Calculated properties

r2SCAN meta-GGA gives NbNiGe2 [P4/nmm] a plasma frequency of 2.65 eV, a rms Fermi velocity of 3.25 ×10⁵ m/s, a resistivity times mean free path of 24.8 ×10⁻¹⁶ Ω m², a lowest plasma frequency of 1.74 eV, a highest plasma frequency of 3.00 eV and a resistivity times mean free path along best axis of 20.3 ×10⁻¹⁶ Ω m².
r2SCAN meta-GGA predicts that Au2 Ni1 Zn3 [P4/mmm] (remark: metallic, and in good metals electrons carry most of the heat) has an electronic thermal conductivity by Wiedemann Franz at 300 K of 81 W/(m K), a bulk over shear modulus of 5.12, a longitudinal sound speed of 3.81 km/s, a transverse sound speed of 1.50 km/s, a mean sound speed of 1.70 km/s, a Debye temperature of 209 K and a minimum lattice thermal conductivity of 0.64 W/(m K).